First-principles data

formula; space group; system; functional; remark; maximum site-projected spin moment [μB]
NaNdS2; R-3m; -; WC; -; 3.066
(10-10)-oriented rhombohedral CoF3 surface; R-3c, no. 167; 7.4 Å thick film; r2SCAN meta-GGA; not the ground state; 3.104